Computed values

At the LDA level, WVO5 in I4mm (remark: doubtful: it includes the strain energy of another functional's geometry) shows a formation energy per atom of -2.4 eV atom⁻¹. At the r²SCAN+rVV10 level, GeBiSb3Te7 in P3m1 shows a length of lattice vector a of 4.296 Å, a c of 24.18 Å, a ρ of 6.615 g/cm3, an avg. NN distance r_NN of 3.021 Å, a shortest center-to-vertex distance in the Sb coordination polyhedron of 3.002 Å and a longest Sb–neighbour distance in the first coordination sphere of 3.183 Å.